Calculated properties

- Ga$_{2}$In$_{3}$AlTe$_{4}$S$_{4}$ (space group Pm): r2SCAN meta-GGA (remark: doubtful: it includes the strain energy of another functional's geometry) mixing energy relative to In$_{2}$GaTe$_{2}$S$_{2}$ and Al$_{2}$GaTe$_{2}$S$_{2}$ in the Pm structure 0.986 meV per atom